First-principles data

With GFN1-xTB (tight binding), we obtain for AsB2P (I-42d) an elastic stiffness constant C33 of 294.2 GPa, an elastic stiffness constant C44 of 156.2 GPa, a Poisson's ratio (Voigt–Reuss–Hill average) of 0.172, an empirically estimated Vickers hardness of 19.91 GPa, a longitudinal sound speed in the polycrystalline material of 8.869 km s⁻¹ and a transverse elastic wave velocity in the polycrystal of 5.581 km s⁻¹.

With DFT (r2SCAN), we obtain for nickel gallium phosphide (Ni5GaP) (P4/mmm) ((100) plane strained biaxially by +1.6%) a volume per atom of 11 A^3/atom.

Calculations on ordered Ba5N2Se0.5S1.5 (P1) with DFT (r2SCAN) yield a ΔEf of -1.3 eV/atom.

Calculations on chromium ruthenium phosphide (CrRuP) (Pnma) ((001) plane strained biaxially by +0.8%) with PBEsol+DMFT yield a maximum long-time d-shell magnetic moment in the paramagnetic phase of 3.276 Bohr magnetons and a maximum equal-time d-shell moment of 3.569 Bohr magnetons.